First-principles data

r²SCAN+rVV10 with HSE06 band edges predicts that a trigonal Te(10-10)/tetragonal FeF2(101) junction has a valence offset (film less substrate) of 1.14 eV and a conduction offset (film less substrate) of -2.16 eV.
r²SCAN+rVV10 with HSE06 band edges gives a monoclinic Cu2GeS3(010)/cubic BaZrO3(110) junction, lattice match 2 a valence offset (film less substrate) of 1.78 eV and a conduction offset (film less substrate) of -1.67 eV.
r²SCAN+rVV10 with HSE06 band edges gives a cubic SnTe(100)/hexagonal BN(0001) junction, lattice match 2 a valence offset (film less substrate) of 2.83 eV and a conduction offset (film less substrate) of -2.44 eV.
r²SCAN+rVV10 with HSE06 band edges gives F-43m BeTe(110) on I-42d CuInSe2(110) a valence offset (film less substrate) of -0.00406 eV and a conduction offset (film less substrate) of 1.64 eV.